Simulation summary

formula  space group  method  remark  electronic density of states near the Fermi level (within about 0.2 eV) [states/eV per atom]
hexagonal Ni₂Ge  P6̄2m  SCAN+rVV10  doubtful  0.324